DFT results

| Crystal | Space group | Theory | Calculated band gap [eV] |
|---|---|---|---|
| Pd5PbAs | P4/mmm | DFT (PBEsol) | 0.00 |